Calculations on monolayer GeSe (SnS type) (-4% in-plane biaxial strain, coherent polarization reversal, lattice parameters held fixed) with PBEsol (remark: not checked against measurements) yield a switching barrier of 1.94 meV per 4-atom cell.

Calculations on monolayer SnSe (SnS type) (-4% in-plane biaxial strain, coherent polarization reversal, lattice parameters held fixed) with HSE06 on r2SCAN+rVV10 geometries (remark: not checked against measurements; not at this method's own saddle) yield a switching barrier of 21.21 meV per 4-atom cell.

With r2SCAN, we obtain for monolayer GeS (SnS type) (+2% in-plane biaxial strain, coherent polarization reversal, lattice parameters held fixed) (remark: not checked against measurements) a switching barrier of 717.36 meV per 4-atom cell.

With HSE06 on r2SCAN+rVV10 geometries, we obtain for monolayer SnTe (SnS type) (+1% in-plane biaxial strain, coherent polarization reversal, lattice parameters held fixed) (remark: not checked against measurements; not at this method's own saddle) a switching barrier of 16.91 meV per 4-atom cell.